At the r2SCAN on r2SCAN+rVV10 geometries level, the reaction La-O + CH3OH → La-OCH3 + H-O of one molecule with one La-O bond in amorphous LaAlO₃ network (for cleavage of one typical La–O bond of length 2.68 Å, La center bound to 6 O, departing O bound to 1 Al and 3 La, angles at O of 92°, 100° and 141° to the bond) (remark: the same calculation in r2SCAN+rVV10 missed its lab check on reaction energies; a learned potential made the glass; other bonds change too; the search is unsure in glasses with a metal; the attacked bond doesn't fully break) shows a reaction energy (from the free gas and the empty glass, negative if favourable) of 2.04 eV.
At the r2SCAN molecular dynamics level, the recoil ejection of AlF from the surface of initially unterminated α-Al₂O₃(0001) carrying O-to-2 F replacements at 10.2 per nm² (collective outward surface-normal recoil of 19.17 eV on AlF with its co-shared ligands, 1 Al-O, 3 Al-F and 1 F-Al substrate bonds, Al 2.74 Å below the highest atom, 1.37 nm² cell, 0 K, one trajectory, ejecta = kicked atoms and ligands that came along, less those that separated) shows a magnetic moment within the departing fragment's atomic spheres (at 72.32 fs) of 0.00 μB, a magnetic moment within the departing fragment's atomic spheres (at 113.93 fs) of 0.00 μB, a magnetic moment within the departing fragment's atomic spheres (at 163.69 fs) of 0.00 μB, a magnetic moment within the departing fragment's atomic spheres (at 218.76 fs) of 0.00 μB and a magnetic moment within the departing fragment's atomic spheres (at 293.63 fs) of 0.00 μB.
At the r2SCAN+rVV10 level, the band of the antisymmetric deformation of CH3 bonded to C (2 modes per cell) at the reacting site after the step O-SiMe3* + ZnEt2 → O-ZnEt* + SiMe3Et (earlier: SiMe3(NMe2) binds at O-H and loses NMe2 as HNMe2) on α-cristobalite SiO2(101) with 4.9 single silanols per nm² (1.6 nm² cell) (remark: such values missed their lab check in r2SCAN+rVV10; the product may have lower forms) shows a harmonic wavenumber (intensity-weighted mean) of 1489 cm-1 and a harmonic wavenumber with D in place of H of 1074 cm-1.
According to HSE06 (partly with r2SCAN force constants) + T-matrix and Boltzmann transport, C-site Cl in 4H-silicon carbide (space group P6₃mc, No. 186) (4H polytype, C(h) site, q = -1, no phonon-carrier scattering, defect concentration 1×10²⁰ cm⁻³, directionally averaged) (remark: the same calculation in r2SCAN missed its lab check on dopants that give free carriers; from a small supercell, whose images affect the defect strongly) has a lattice thermal conductivity at 300 K (with only the defect's mass change) of 350 W/(m K).
According to optB88-vdW//rev-vdW-DF2, Ni(CH3NC(CH3)NCH2)(Me-amd) adsorbed on Ni(111) (Me-amd: N,N'-dimethylacetamidinate) (remark: the same calculation in rev-vdW-DF2 missed its lab check) has a formation energy (against Ni(s), CH4(g), NH3(g) and H2(g)) of 7.19 eV.
At the r2SCAN+rVV10 level, the reaction O-InEt2* + H2O → O-InEt(OH)* + C2H6 (co-reactant's ligand exchange; following O-H* + InEt3 → O-InEt2* + C2H6; the grafted In is bonded to two O of the surface) on a-InGaZnO₄ at a surface coverage of 6.9 OH/nm² (simulation cell of area 1.16 nm²) (remark: one patch of a glass that a learned potential made) shows a highest occupied level of the slab (before the step, relative to vacuum) of -5.67 eV and a lowest unoccupied level of the slab (before the step, relative to vacuum) of -3.83 eV.
According to one-shot HSE06 on r2SCAN+rVV10 orbitals and geometries, an unsupported (101) thin film of I41/amd anatase TiO₂ with a thickness of 6 metal-atom layers (bare 2×1 supercell of 39 Å² with 1 Ba substituting for Ti and 1 O vacancy, dopants in cation layer 2 from the surface) (remark: not checked against measurements) has a solution energy (taking up rock-salt BaO and giving off rutile TiO2) of 0.238 eV per Ba.
At the rev-vdW-DF2 level, an ordered monolayer of the phosphonic acid C12H24F3O3P (R-PO(OH)2 → RPO3H* + H*, R = 12,12,12-trifluorododecyl, H* on a surface anion) on unpassivated (110) face of rutile-structured SnO₂ (Γ = 3.11 molecules nm⁻², 2/cell) (remark: sensitive to the slab's thickness; a proton has passed between the heads, so the equation gives their average form) shows a number of gauche bonds in the tails of 0 per cell, a mean number of bonds to the surface of 1.5 per molecule and a mean bond length from the molecule's O to the surface's Sn of 2.10 Å.
According to harmonic transition-state theory on r2SCAN+rVV10//rev-vdW-DF2, the dissociation of adsorbed CH₃CH(CH₃)OH into adsorbed CH₃C(CH₃)OH and H on the Ir(111) surface precovered with 1.9 MeCp ligands per nm² (A = 1.61 nm²) (remark: the same calculation in rev-vdW-DF2 missed its lab check on clean surfaces' barriers; may be too fast, as any rise to the separated fragments isn't counted) has a log10 of the forward rate constant in s⁻¹ (200 °C) of 7.0, a log10 of the forward rate constant in s⁻¹ (300 °C) of 7.9 and a log10 of the forward rate constant in s⁻¹ (400 °C) of 8.6.
At the r2SCAN-D4//ωB97X-D3(BJ) level, the gas-phase abstraction GeH4 + NH2 → GeH3 + NH3 shows a reaction enthalpy at 298 K of -83.5 kJ/mol.
At the r²SCAN level, indium at the coincidence-lattice interface of iridium (111) with the titanium-terminated (111) face of TiN (A = 1.02 nm² per solute, coincidence lattice of 16:13 surface meshes, azimuthal rotation 13.9°, TiN strained by 0.8% and 0.8%) (remark: this method missed its lab check; an idealized interface, with no sites tried inside the TiN; the conductor would break within itself first) shows a Rice-Wang change in the work of separation per solute atom (negative if embrittling) (solute on the Ir fracture surface) of -1.80 eV and a change in the work of separation per area (solute on the Ir fracture surface) of -0.28 J/m².
At the r2SCAN+rVV10//rev-vdW-DF2 level, Co(CH3NC(CH3)NCH2)(Me-amd) adsorbed on Co/Si-terminated CoSi2(110) (Me-amd: N,N'-dimethylacetamidinate) (remark: the same calculation in rev-vdW-DF2 missed its lab check) shows a formation energy (against Co(s), CH4(g), NH3(g) and H2(g)) of 8.03 eV.